Computed values

r2SCAN+rVV10 predicts that C$_{10}$H$_{17}$N$_{3}$O$_{5}$S (space group P2$_{1}$) has a number of electrons in occupied 2p states per C atom of 2.6, a centroid of the occupied C 2p PDOS (E$_{VBM}$ = 0) of -5.66 eV, a number of electrons in occupied 1s states per H atom of 0.5, a centroid of the occupied H 1s PDOS (E$_{VBM}$ = 0) of -6.91 eV, a number of electrons in occupied 2p states per O atom of 4.7 and a centroid of the occupied O 2p PDOS (E$_{VBM}$ = 0) of -5.33 eV. r²SCAN predicts that Ra2ScIrO6 (space group Fm-3m) has a site-averaged Ir spin moment (incl. induced contributions) of 1.99 μ_B. r²SCAN gives Pd$_{8}$Ti$_{2}$Ge (space group Immm) an EFG tensor eigenvalue V$_{zz}$ for Ti of -2.16 ×10²¹ V/m², an asymmetry parameter of the electric field gradient at Ti of 0.66, an absolute value of eQV_zz/h at the titanium nucleus of 12.9 MHz, a highest-frequency Ti NQR line of 2.64 MHz, an EFG tensor eigenvalue V$_{zz}$ for Ge of 6.98 ×10²¹ V/m² and an asymmetry parameter of the electric field gradient at Ge of 0.77. r²SCAN predicts that Pt$_{4}$HfMgSi$_{2}$ (space group Amm2) has a density of states at the Fermi level with spin-orbit coupling of 0.23 per eV per atom and a spin-orbit-corrected cohesive energy E$_{coh}$ of 5.63 eV atom⁻¹. r²SCAN predicts that Pd$_{2}$ScSi$_{2}$ (space group P4/nmm) has a formation energy per atom of -0.78 eV atom⁻¹. r²SCAN gives Al$_{3}$GaNiY (space group Cmcm) a mean atoms-in-molecules (AIM) basin volume for Y of 15.7 Å^3, a mean atoms-in-molecules (AIM) basin volume for Ni of 28.5 Å^3, a mean atoms-in-molecules (AIM) basin volume for Ga of 23.9 Å^3 and a mean atoms-in-molecules (AIM) basin volume for Al of 11.2 Å^3. r²SCAN gives ScAl2Si (space group I4/mmm) a calculated band gap of 0.00 eV. r²SCAN gives Al$_{3}$Ir$_{2}$NiTiZr$_{2}$ (space group Amm2) (remark: metallic, and in good metals electrons carry most of the heat) a ratio of bulk to shear moduli (K/G) of 2.27, a speed of sound (longitudinal) of 5.59 km/s, a shear sound velocity of 2.95 km/s, a mean acoustic wave velocity of 3.30 km/s, a Debye temperature (Θ$_{D}$) of 388 K and a glass limit of κ$_{lat}$ of 1.0 W/(m K). r²SCAN gives Co$_{2}$Mg$_{3}$Sm$_{4}$ (space group P2/m) (remark: metallic, and in good metals electrons carry most of the heat) a ratio of bulk to shear moduli (K/G) of 1.99, a speed of sound (longitudinal) of 3.54 km/s, a shear sound velocity of 1.94 km/s, a mean acoustic wave velocity of 2.16 km/s, a Debye temperature (Θ$_{D}$) of 220 K and a glass limit of κ$_{lat}$ of 0.48 W/(m K). r²SCAN predicts that Ga$_{8}$CoMg$_{2}$ (space group P4/mmm) has a mean atoms-in-molecules (AIM) basin volume for Mg of 6.0 Å^3, a mean atoms-in-molecules (AIM) basin volume for Co of 13.9 Å^3 and a mean atoms-in-molecules (AIM) basin volume for Ga of 19.6 Å^3. r²SCAN predicts that RuPd$_{2}$F$_{8}$ (space group C2/m) has a mean Bader charge on palladium atoms of 1.35 e, a mean Bader charge on ruthenium atoms of 2.23 e and a mean Bader charge on fluorine atoms of -0.62 e. r²SCAN gives Ni2ZrSb (space group P63/mmc) an imaginary dielectric function ε$_{2}$ (interband only) at 0.5 eV of 11, an imaginary dielectric function ε$_{2}$ (interband only) at 0.75 eV of 16, an imaginary dielectric function ε$_{2}$ (interband only) at 1 eV of 32, an imaginary dielectric function ε$_{2}$ (interband only) at 1.25 eV of 21, an imaginary dielectric function ε$_{2}$ (interband only) at 1.5 eV of 20 and an imaginary dielectric function ε$_{2}$ (interband only) at 2 eV of 18.